Calculated properties

low-density non-crystalline InGaZnO4 (mass density 5.53 g/cm³), O atom (bonded to 3 In and 1 Zn; 2.92 Å from the defect) at interstitial H (charge -1; as H on metal; nearest metals In at 1.8 Å, In at 2.1 Å, Zn at 2.9 Å, In at 3.4 Å and In at 3.5 Å) by r2SCAN (remark: not checked against measurements; a learned potential made the glass; usually not the lowest form at this charge; without the cell's charged background, about 0.2 eV higher per unit of positive charge; with the core hole its sign may differ) → ΔEB(O 1s, initial state) with respect to the pristine-film O average 0.27 eV, O 1s binding energy shift without final-state effects, relative to the same atom in the absence of the defect -0.13 eV